DFT results

At the r²SCAN+rVV10 level, C15H18ClNO2 [P21] shows a per-atom electron population of the occupied C(2p) states of 2.8, an occupied C 2p band centre relative to the VBM of -4.90 eV, a per-atom electron population of the occupied H(1s) states of 0.7, an occupied H 1s band centre relative to the VBM of -5.48 eV, a per-atom electron population of the occupied O(2p) states of 4.7 and an occupied O 2p band centre relative to the VBM of -2.32 eV.
At the DFT (r2SCAN) level, Co3 Pd1 Sb12 [R-3] shows a per-atom electron population of the occupied Sb(5p) states of 3.3 and a barycentre of the filled part of the Sb 5p band referenced to the Fermi energy of -3.62 eV.
At the DFT (r2SCAN) level, F6 Ga1 In2 Li1 [Fm-3m] shows a per-atom electron population of the occupied Ga(4p) states of 0.6, an occupied Ga 4p band centre relative to the VBM of -6.05 eV, a per-atom electron population of the occupied F(2p) states of 5.6 and an occupied F 2p band centre relative to the VBM of -4.62 eV.
At the DFT (r2SCAN) level, In1 Ni1 Th1 [P-62m] shows a per-atom electron population of the occupied In(5s) states of 1.1, a barycentre of the filled part of the In 5s band referenced to the Fermi energy of -5.94 eV, a per-atom electron population of the occupied In(5p) states of 2.2 and a barycentre of the filled part of the In 5p band referenced to the Fermi energy of -2.47 eV.
At the DFT (r2SCAN) level, F6 K1 Na1 Nb1 [C2/c] shows a per-atom electron population of the occupied K(3p) states of 6.0, an occupied K 3p band centre relative to the VBM of -14.11 eV, a per-atom electron population of the occupied Nb(4d) states of 2.5, an occupied Nb 4d band centre relative to the VBM of -5.80 eV, a per-atom electron population of the occupied F(2p) states of 5.6 and an occupied F 2p band centre relative to the VBM of -6.55 eV.
At the r²SCAN+U+rVV10 level, Cs3CuCd2Cl9 [C2/m] shows a per-atom electron population of the occupied Cs(5p) states of 6.0, an occupied Cs 5p band centre relative to the VBM of -6.02 eV, a per-atom electron population of the occupied Cu(3d) states of 9.3, an occupied Cu 3d band centre relative to the VBM of -3.44 eV, a per-atom electron population of the occupied Cd(4d) states of 10 and an occupied Cd 4d band centre relative to the VBM of -7.06 eV.
According to DFT (r2SCAN), CaAg2In5 [Immm] has a per-atom electron population of the occupied Ag(4d) states of 9.8, a barycentre of the filled part of the Ag 4d band referenced to the Fermi energy of -5.55 eV, a per-atom electron population of the occupied In(5s) states of 1.2, a barycentre of the filled part of the In 5s band referenced to the Fermi energy of -5.51 eV, a per-atom electron population of the occupied In(5p) states of 2.2 and a barycentre of the filled part of the In 5p band referenced to the Fermi energy of -3.31 eV.
At the DFT (r2SCAN) level, As2 Au1 [Pa-3] shows a per-atom electron population of the occupied Au(5d) states of 9.3, a barycentre of the filled part of the Au 5d band referenced to the Fermi energy of -5.56 eV, a per-atom electron population of the occupied As(4s) states of 1.8, a barycentre of the filled part of the As 4s band referenced to the Fermi energy of -11.11 eV, a per-atom electron population of the occupied As(4p) states of 3.4 and a barycentre of the filled part of the As 4p band referenced to the Fermi energy of -3.79 eV.
According to DFT (r2SCAN), As1 P1 Rh4 [R-3m] has a per-atom electron population of the occupied Rh(4d) states of 8.2, a barycentre of the filled part of the Rh 4d band referenced to the Fermi energy of -2.81 eV, a per-atom electron population of the occupied As(4s) states of 1.5, a barycentre of the filled part of the As 4s band referenced to the Fermi energy of -12.79 eV, a per-atom electron population of the occupied As(4p) states of 3.3 and a barycentre of the filled part of the As 4p band referenced to the Fermi energy of -5.49 eV.
At the r²SCAN+rVV10 level, C16H12FeO2Se [P-1] shows a per-atom electron population of the occupied Fe(3d) states of 6.8, an occupied Fe 3d band centre relative to the VBM of -2.57 eV, a per-atom electron population of the occupied H(1s) states of 0.7, an occupied H 1s band centre relative to the VBM of -6.75 eV, a per-atom electron population of the occupied C(2p) states of 2.8 and an occupied C 2p band centre relative to the VBM of -5.56 eV.
According to r²SCAN+U+rVV10, Fe2(C2O4)(HPO4)2·4H2O [P21/c] has a per-atom electron population of the occupied P(3p) states of 1.1, an occupied P 3p band centre relative to the VBM of -5.21 eV, a per-atom electron population of the occupied O(2p) states of 5.0 and an occupied O 2p band centre relative to the VBM of -3.35 eV.
At the DFT (r2SCAN) level, C2 Mn2 Y1 [Fddd] shows a per-atom electron population of the occupied Y(4d) states of 2.1, a per-atom electron population of the occupied Mn(3d) states of 5.7, a barycentre of the filled part of the Mn 3d band referenced to the Fermi energy of -2.89 eV, a per-atom electron population of the occupied C(2p) states of 3.4 and a barycentre of the filled part of the C 2p band referenced to the Fermi energy of -4.36 eV.
According to DFT (r2SCAN), SrCa2MgPd [P4/mmm] has a per-atom electron population of the occupied Pd(4d) states of 9.7 and a barycentre of the filled part of the Pd 4d band referenced to the Fermi energy of -3.20 eV.
At the DFT (r2SCAN) level, Mn3Al2Si3 [P-1] shows a per-atom electron population of the occupied Mn(3d) states of 6.1, a barycentre of the filled part of the Mn 3d band referenced to the Fermi energy of -2.31 eV, a per-atom electron population of the occupied Al(3p) states of 2.1, a barycentre of the filled part of the Al 3p band referenced to the Fermi energy of -4.78 eV, a per-atom electron population of the occupied Si(3p) states of 2.8 and a barycentre of the filled part of the Si 3p band referenced to the Fermi energy of -4.58 eV.
At the DFT (r2SCAN) level, Ac3 Ag1 Hg2 [Cmmm] shows a per-atom electron population of the occupied Ac(6d) states of 2.5, a barycentre of the filled part of the Ac 6d band referenced to the Fermi energy of -2.16 eV, a per-atom electron population of the occupied Ac(5f) states of 0.4, a barycentre of the filled part of the Ac 5f band referenced to the Fermi energy of -2.15 eV, a per-atom electron population of the occupied Ag(4d) states of 9.7 and a barycentre of the filled part of the Ag 4d band referenced to the Fermi energy of -5.08 eV.
At the DFT (r2SCAN) level, Ge3 La2 Mg1 [Pnma] shows a per-atom electron population of the occupied La(5d) states of 2.1, a barycentre of the filled part of the La 5d band referenced to the Fermi energy of -2.27 eV, a per-atom electron population of the occupied La(4f) states of 0.2, a barycentre of the filled part of the La 4f band referenced to the Fermi energy of -1.46 eV, a per-atom electron population of the occupied Ge(4s) states of 1.4 and a barycentre of the filled part of the Ge 4s band referenced to the Fermi energy of -8.30 eV.